Crystal	Symmetry	Case	Method	Result
Cu2ZnSiSe4	Pmn21	at 2 GPa	mBJ	median energy of the optical transitions 5.699 eV
HS2Sb	C2/m, monoclinic	-	r2SCAN+D3(BJ)	median energy of the optical transitions 4.392 eV
BaO7Sc4	Pmmn, orthorhombic	-	SG4	median energy of the optical transitions 7.710 eV
SbGaO2Se	P4mm	-1.5% biaxial strain in the (001) plane	PBEsol	median energy of the optical transitions 4.345 eV; energy relative to the unstrained cell 5.610 meV/atom; mean in-plane stress, positive in tension -3.648 GPa
AsO6SbSr	P312, trigonal	shear strain of +4.5% between the [1-100] and [0001] directions	SCAN	median energy of the optical transitions 10.52 eV
akimotoite (MgO3Si)	-	under biaxial strain of +3% in the (11-20) plane, other dimensions fixed	PBEsol	median energy of the optical transitions 12.14 eV; energy relative to the unstrained cell 20.69 meV/atom; mean in-plane stress, positive in tension 12.09 GPa
Mg2PN3	Cmc21	-	N12	median energy of the optical transitions 9.216 eV
O12Sc6Te	R-3, rhombohedral	12 GPa	PBEsol	median energy of the optical transitions 8.338 eV